{"formula": "AlLi2BS4", "sg": "I-4, no. 82", "case": "germanium incorporated on the boron sublattice, 1 in 8", "xc": "PBEsol", "total magnetization of the cell [μ_B]": 1, "maximum spin magnetic moment on a single atom [μ_B]": 0.195}